Calculated properties

Within r2SCAN+U, VLiP$_2$O$_7$ [No. 4] is found to have an elastic constant (C46) of -13.4 GPa.
Am$_2$GeMoO$_8$ [No. 82] was studied in r²SCAN, where its nearest neighbours (Ge–O) equals 1.78 Å, its nearest neighbours (Mo–O) equals 1.79 Å and its nearest neighbours (Am–O) equals 2.42 Å.
In$_2$KBr$_3$ [No. 139] was studied in r2SCAN+rVV10, where its distance to the next valence band equals 0.28 eV.
Within r2SCAN+U, Na2MnGeO4 [Pc] is found to have a quadrupole coupling size (Ge) of 1.56 MHz and a highest NQR line (Ge) of 0.245 MHz.
Within r2SCAN+rVV10, IrLa$_4$PTe$_2$ [No. 10] is found to have an electrons per atom (filled shells, La 5d) of 2.0, an electrons per atom (filled shells, La 4f) of 0.2, a band centre from the Fermi level (filled shells, La 4f) of -2.35 eV, an electrons per atom (filled shells, Ir 5d) of 8.0, a band centre from the Fermi level (filled shells, Ir 5d) of -2.73 eV and an electrons per atom (filled shells, P 3p) of 3.8.
NbHfTe$_4$ [No. 164] was studied in r2SCAN+rVV10, where its band centre from the Fermi level (filled shells, Te 5p) equals -3.03 eV.
C$_{20}$H$_{20}$MnN$_6$O$_{10}$ [No. 2] was studied in HSE06, where its calculated least direct gap equals 1.78 eV.
Within r²SCAN, RbTi3NbO9 [Pmn21] is found to have a formation energy of -3.13 eV/atom.